Simulation summary

the reaction Ru(C2H5)* + O* → Ru(CH3CH)* + OH* on Ru(0001); harmonic transition-state theory on r2SCAN+rVV10//rev-vdW-DF2 (remark: the same calculation in rev-vdW-DF2 missed its lab check on barriers); lg(kf/s⁻¹) at 200 °C, site-normalised, unit coverages: -1.5; lg(kf/s⁻¹) at 300 °C, site-normalised, unit coverages: 1.0; lg(kf/s⁻¹) at 400 °C, site-normalised, unit coverages: 2.7; log10 of the reverse rate coefficient in s⁻¹ per surface site at 300 °C, for unit coverages of the reacting species: 5.8
MoO2Br2(ads) → MoOBr2(ads) + O(ads) on Mo(110) at a Zn precoverage of 14.3 nm⁻², A = 1.12 nm²; harmonic transition-state theory on rev-vdW-DF2 (remark: this method missed its lab check on clean surfaces' barriers; DFT didn't follow the whole path; may be too fast, as any rise to the separated fragments isn't counted); lg(k_fwd/s⁻¹) at 200 °C: 0.0; lg(k_fwd/s⁻¹) at 300 °C: 2.1; lg(k_fwd/s⁻¹) at 400 °C: 3.7; log10 of the reactive sticking coefficient at 300 °C: -3.8
reaction Rh(C2H4)2(acac)* + O* → Rh(C2H4)2* + CH3C(O)2CHC(CH3)O* on Rh(111), acac: acetylacetonate; harmonic transition-state theory on r2SCAN+rVV10//rev-vdW-DF2 (remark: the same calculation in rev-vdW-DF2 missed its lab check on barriers; only an estimate, as no saddle converged; the slab's lower magnetic state isn't used); lg(kf/s⁻¹) at 200 °C, site-normalised, unit coverages: -4.3; lg(kf/s⁻¹) at 300 °C, site-normalised, unit coverages: -1.1; lg(kf/s⁻¹) at 400 °C, site-normalised, unit coverages: 1.2; log10 of the reverse rate coefficient in s⁻¹ per surface site at 300 °C, for unit coverages of the reacting species: 5.6
the reaction SiHF2* → SiF2* + H* on Si-terminated TaSi2(10-12); harmonic transition-state theory on r2SCAN+rVV10//rev-vdW-DF2 (remark: the same calculation in rev-vdW-DF2 missed its lab check on barriers); lg(k_fwd/s⁻¹) at 200 °C: 10.7; lg(k_fwd/s⁻¹) at 300 °C: 11.2; lg(k_fwd/s⁻¹) at 400 °C: 11.5; log10 of the reverse rate coefficient in s⁻¹ per surface site at 300 °C, for unit coverages of the reacting species: 9.4
reaction IrO(Cp)* → Ir(Cp)* + O* on Ir(111); harmonic transition-state theory on RPBE//rev-vdW-DF2 (remark: the barrier may be far too high, as the path may not begin at the reactant's lowest pose); lg(k_fwd/s⁻¹) at 200 °C: 12.1; lg(k_fwd/s⁻¹) at 300 °C: 12.5; lg(k_fwd/s⁻¹) at 400 °C: 12.8; log10 of the reverse rate coefficient in s⁻¹ per surface site at 300 °C, for unit coverages of the reacting species: 5.8
elementary step CCHCHC* + O* → CCHCC* + OH* on Co(0001); harmonic transition-state theory on RPBE//rev-vdW-DF2; lg(kf/s⁻¹) at 200 °C, site-normalised, unit coverages: -5.2; lg(kf/s⁻¹) at 300 °C, site-normalised, unit coverages: -1.9; lg(kf/s⁻¹) at 400 °C, site-normalised, unit coverages: 0.4; log10 of the reverse rate coefficient in s⁻¹ per surface site at 300 °C, for unit coverages of the reacting species: 3.1
the reaction Mo((CH3)3CN)2(N(CH3)2)2* → Mo((CH3)3CN)2(N(CH3)2)* + N(CH3)2* on Mo/N-terminated β-Mo2N(001); harmonic transition-state theory on rev-vdW-DF2 (remark: this method missed its lab check on barriers; the program warned about an electronic state); lg(k_fwd/s⁻¹) at 200 °C: 5.7; lg(k_fwd/s⁻¹) at 300 °C: 7.1; lg(k_fwd/s⁻¹) at 400 °C: 8.1; log10 of the reverse rate coefficient in s⁻¹ per surface site at 300 °C, for unit coverages of the reacting species: 4.7; log10 of the reactive sticking coefficient at 300 °C: 0.0
elementary step *SiCl2I2 → *SiClI2 + *Cl on tetragonal-phase MoSi2(110) with mixed Mo/Si termination; harmonic transition-state theory on r2SCAN+rVV10//rev-vdW-DF2 (remark: the same calculation in rev-vdW-DF2 missed its lab check on barriers); lg(k_fwd/s⁻¹) at 200 °C: 9.2; lg(k_fwd/s⁻¹) at 300 °C: 9.8; lg(k_fwd/s⁻¹) at 400 °C: 10.2; log10 of the reverse rate coefficient in s⁻¹ per surface site at 300 °C, for unit coverages of the reacting species: 2.6; log10 of the reactive sticking coefficient at 300 °C: 0.0